* cubic titanium nitride (space group Fm-3m, cubic), N vacancy at the cation-centered (111) coherent twin boundary: r²SCAN ΔV_rel at a site remote from the fault plane -0.4 Å³
* α-quartz silica (space group P3221, trigonal), P(O) defect, charge -1, atom: O with 2 Si at 1.59 to 1.64 Å, 3.0 Å from the defect: r2SCAN ΔSCF (remark: such values missed their lab check) O 1s binding energy shift with respect to the pristine bulk -1.48 eV, O 1s initial-state CLS vs. defect-free bulk -1.28 eV, core-hole screening component of the oxygen 1s XPS chemical shift vs. the defect-free crystal -0.20 eV
* an O vacancy near the interface of orthorhombic Hf0.5Zr0.5O2(100) on amorphous Al2O3, 0.7 Å into the amorphous Al2O3 from interface 1, total charge +1, reaction: H in the O vacancy → the vacancy + H on a nearby anion: HSE06 (remark: one path at one site in one model; not checked against measurements) forward barrier height 3.52 eV, reverse barrier 0.37 eV, energy of the final state relative to the initial state 3.15 eV
* RhAl (space group Pm-3m), randomly placed Rh vacancies, 11.8 per 100 lattice sites, or 24% of the Rh sites: PBEsol density of states at the Fermi level 0.28 states/(eV atom)
* aqueous reaction in which the HO2⁻ anion oxidizes the gallium–arsenic bond of the GaAs model cluster Ga(OH)2(H2O)-AsH2, multistep oxidation in 1 M etchant with 3 extra explicit solvent waters: LC-ωPBE-D3(BJ)/SMD//B3LYP-D4 (remark: this method missed its lab check; includes the metal's uptake of water; the metal may hold too few waters) G_rel of the reactant complex (RC) at 25 °C, with the infinitely separated reactants set to zero -37.9 kJ mol⁻¹, Gibbs energy of the first transition state relative to the separated reactants (As-O forms, O-O breaks and 2 H transfers, 25 °C) 78.8 kJ/mol, Gibbs energy of the first intermediate relative to the separated reactants (with the bond whole and no new group other than water on the metal after the oxidant has split, 25 °C) -302.3 kJ/mol, ΔG of TS2 vs. separated reactants (Ga–O formation, 25 °C) -270.8 kJ mol⁻¹, Gibbs energy of the second intermediate relative to the separated reactants (with the bond whole and a new group other than water on the metal after the oxidant has split, 25 °C) -278.1 kJ/mol, Gibbs free energy of the third transition state (Ga–As cleavage with 2 H transfers) relative to the separated reactants at 25 °C -264.2 kJ mol⁻¹
* Si(100)-(2×1), with one OH and one H on each dimer, and every OH on the same side of the row, after replacing 1.7 OH per nm² by F, removal of one surface atom as SiF2(g), 1.18 nm² cell: HSE06//r2SCAN+rVV10 (remark: not checked against measurements; an upper bound) removal energy at the easiest site found, with any ligands taken from the surface 4.94 eV
* gas-phase ion-pair formation e⁻ + SnMe3(OiPr) → SnMe3⁻ + OiPr⁺ (rearranged) + e⁻: PBE0-D3(BJ)//ωB97X-D3(BJ) (remark: not checked against measurements) 0 K thermochemical limit for the reaction 7.57 eV
* reaction Cu(hfac)2(g) + 2 [Al(N(CH3)2)3]2(g) + 4 H2(g) → CuAl2(s) + 2 Al(N(CH3)2)2(hfac)(g) + 8 HN(CH3)2(g), hfac: hexafluoroacetylacetonate: rev-vdW-DF2 (remark: this method missed its lab check, putting depositions too far uphill) ZPE-uncorrected reaction energy (electronic energies only) 0.41 eV, Gibbs free energy of reaction at 200 °C and 1 bar partial pressure of each gas -2.42 eV, Gibbs free energy of reaction at 300 °C and 1 bar partial pressure of each gas -3.12 eV, Gibbs free energy of reaction at 400 °C and 1 bar partial pressure of each gas -3.80 eV
* amorphous In-Ga-Zn oxide (In:Ga:Zn = 1:3:2), O atom (bonded to 1 Ga and 3 Zn; 3.99 Å from the defect) at interstitial H (charge -1; as a hydroxyl; nearest metals Ga at 2.5 Å, Zn at 2.5 Å, Ga at 2.6 Å, In at 3.0 Å and Zn at 3.4 Å): LAK on r2SCAN geometries (remark: such values missed their lab check; a learned potential made the glass; metals trap two of the electrons, and in HSE06 such forms are almost never as stable as charge +1) ¹⁷O QCC (C_Q) -2.57 MHz
* N (interstitial) at the CSL interface between WSi2(110) (tetragonal) and TaN(0001) (WC prototype, Ta-terminated), 1 solute per 0.71 nm², 4:9 surface unit cell match, twist angle 0.2°, TaN strain 3.1% and 2.3%: RPBE (remark: the same calculation in r2SCAN missed its lab check; an idealized interface, with no sites tried inside the TaN; the conductor would break within itself first) Rice-Wang ΔW_sep per solute, solute retained on the cleaved TaN surface (< 0 embrittling) -1.79 eV
* β-Si3N4(0001) surface terminated with 6.0 NH2 and 6.0 NH per nm², band of the symmetric N-H stretch of hydrogen-bonded NH2 bonded to Si (the higher in wavenumber of 2 such; 2 modes per cell) at the reacting site after the step N-MoF5* + NH3 → N-MoF4(NH2)* + HF (earlier: MoF6 binds at N-H and loses F as HF; one surface proton had also moved), 1.5 nm² per periodic cell: r2SCAN+rVV10 (remark: not checked against measurements; the product may have lower forms) integrated IR absorption intensity per cell, polarised along the surface normal 16 km/mol
* InGaZnO4 (amorphous, low density, 5.24 g/cm³), Ga atom (neighbours O at 1.84, 1.85 and 1.85 Å; nearest metal Ga at 2.77 Å; 1.82 Å from the defect) at an O vacancy (charge +1; the missing O was bonded to 2 Ga and 1 Zn; nearest metals Ga at 1.6 Å, Ga at 1.8 Å, Zn at 2.0 Å, Zn at 3.1 Å and Ga at 3.7 Å): r²SCAN (remark: not checked against measurements; a learned potential made the glass; this method's Ga and In couplings were 30 to 70% too small in two measured radicals; the isotropic part lacks core polarization; this form is never the stable one in HSE06) isotropic hyperfine parameter for ⁶⁹Ga 598 MHz, principal ⁶⁹Ga hyperfine coupling constant of smallest magnitude 546 MHz, gallium-69 principal hyperfine parameter A of intermediate magnitude 549 MHz, principal ⁶⁹Ga HFCC (largest in magnitude) 698 MHz